Calculated properties

Task: estimate the MEAM (force field) result for CoCu11 (space group C2/m) (+4.5% biaxial strain in the (010) plane, other dimensions held).
Answer: energy relative to the unstrained cell 43.49 meV/atom and mean in-plane stress, positive in tension 11.66 GPa

Task: estimate the PET-OMAD-S (machine-learned potential) result for kesterite-type Cu2GeTe4Zn (+1.5% [001] uniaxial strain, lateral dimensions fixed).
Answer: energy relative to the unstrained cell 1.346 meV/atom and uniaxial stress, positive in tension 1.062 GPa

Task: estimate the PET-OMAD-S (machine-learned potential) result for rhombohedral Al4C3 (shear strain of +1.2% between the [1-100] and [11-20] directions).
Answer: energy relative to the unstrained cell 0.457 meV/atom and shear stress 1.065 GPa

Task: estimate the Stillinger-Weber (force field) result for Cd2Hg4S3Se3 (space group No. 156) (+3.6% equibiaxial strain in (0001), other strain components zero).
Answer: energy relative to the unstrained cell 28.38 meV/atom and mean in-plane stress, positive in tension 4.485 GPa

Task: estimate the MACE-MPA-0 (machine-learned potential) result for L21 Fe2MnSi ((001) biaxial strain, ε = +3%).
Answer: energy relative to the unstrained cell 16.80 meV/atom and mean in-plane stress, positive in tension 7.970 GPa

Task: estimate the r2SCAN meta-GGA result for ScGa2AlN4 (space group Pm) (+2.25% shear strain between [100] and [010]).
Answer: energy relative to the unstrained cell 1.546 meV/atom and shear stress 1.825 GPa

Q: What does SevenNet-0 (machine-learned potential) give for Cs2I6LiV (space group No. 164) ([0001] axis strained uniaxially by +1%)?
A: The energy relative to the unstrained cell is 0.192 meV/atom and the uniaxial stress, positive in tension is 0.188 GPa.

Q: What does r2SCAN meta-GGA give for cubic antiperovskite Ca3GeO (space group No. 221) ((001) biaxial strain, ε = +3%)?
A: The energy relative to the unstrained cell is 16.42 meV/atom and the mean in-plane stress, positive in tension is 4.036 GPa.

Task: estimate the AM05 result for AuW3 (space group No. 223) ([111] axis strained uniaxially by -0.8%).
Answer: energy relative to the unstrained cell 0.352 meV/atom and uniaxial stress, positive in tension -0.963 GPa

Q: What does MEAM (force field) give for PtNi4 (space group I4/m) (+1.6% biaxial strain in the (001) plane)?
A: The energy relative to the unstrained cell is 4.778 meV/atom and the mean in-plane stress, positive in tension is 4.128 GPa.

Task: estimate the SevenNet-l3i5 (machine-learned potential) result for Fe3Ni2Pt (space group No. 65) (shear strain of +1.2% between the [001] and [100] directions).
Answer: energy relative to the unstrained cell 0.377 meV/atom and shear stress 0.819 GPa

Task: estimate the MACE-MPA-0 (machine-learned potential) result for O11SrTa4 (space group No. 182) ([1-100] axis strained uniaxially by +1%).
Answer: energy relative to the unstrained cell 0.356 meV/atom and uniaxial stress, positive in tension 0.875 GPa

Q: What does MACE-MPA-0 (machine-learned potential) give for epsilon-Fe2N-type CW2 ((11-20) biaxial strain, ε = +1%)?
A: The energy relative to the unstrained cell is 4.075 meV/atom and the mean in-plane stress, positive in tension is 5.050 GPa.

Task: estimate the r2SCAN meta-GGA result for BaAg2SiSe2Te2 (space group Fmm2) (+3% uniaxial strain along [001], other dimensions held).
Answer: energy relative to the unstrained cell 2.842 meV/atom and uniaxial stress, positive in tension 1.074 GPa

Task: estimate the PET-OMat-S (machine-learned potential) result for CCr4Cu2N (space group No. 25) (+1.5% [001] uniaxial strain, lateral dimensions fixed).
Answer: energy relative to the unstrained cell 1.432 meV/atom and uniaxial stress, positive in tension 2.820 GPa

Task: estimate the r2SCAN meta-GGA result for Hf3O8Zr (space group No. 38) (+3% equibiaxial strain in (001), other strain components zero).
Answer: energy relative to the unstrained cell 37.06 meV/atom and mean in-plane stress, positive in tension 16.69 GPa

Q: What does r2SCAN+D3(BJ)-ATM give for CaHfNa2Te4 (space group No. 10) (+2% equibiaxial strain in (010), other strain components zero)?
A: The energy relative to the unstrained cell is 5.516 meV/atom and the mean in-plane stress, positive in tension is 1.408 GPa.

Q: What does r2SCAN meta-GGA give for Al2As5In4N (space group No. 156) ((0001) biaxial strain, ε = -1%)?
A: The energy relative to the unstrained cell is 2.237 meV/atom and the mean in-plane stress, positive in tension is -1.431 GPa.

Task: estimate the DFT (PBEsol) result for BaAg2SnSe3Te (space group P1) (-3% biaxial strain in the (001) plane, other dimensions held).
Answer: energy relative to the unstrained cell 11.23 meV/atom and mean in-plane stress, positive in tension -2.157 GPa

Task: estimate the r2SCAN meta-GGA result for antiperovskite Ba3OSn (space group No. 221) ((110) biaxial strain, ε = +1.2%).
Answer: energy relative to the unstrained cell 2.295 meV/atom and mean in-plane stress, positive in tension 0.960 GPa

Q: What does r2SCAN meta-GGA give for Sn2Ge2Si3 (space group R3m) (+0.8% biaxial strain in the (0001) plane)?
A: The energy relative to the unstrained cell is 1.461 meV/atom and the mean in-plane stress, positive in tension is 1.250 GPa.

Task: estimate the PET-MAD-S 1.6 (machine-learned potential) result for 2H-AlCuO2 (shear strain of +4.5% between the [1-100] and [0001] directions).
Answer: energy relative to the unstrained cell 3.107 meV/atom and shear stress 2.203 GPa

Task: estimate the r2SCAN meta-GGA result for Co4In3Mn (space group No. 166) (+1.5% equibiaxial strain in (0001), other strain components zero) (remark: doubtful).
Answer: energy relative to the unstrained cell 6.332 meV/atom and mean in-plane stress, positive in tension 4.152 GPa

Task: estimate the DFT-LDA result for Mg3ZnO4 (space group Pmmm) (+2% biaxial strain in the (100) plane, other dimensions held).
Answer: energy relative to the unstrained cell 9.577 meV/atom and mean in-plane stress, positive in tension 7.904 GPa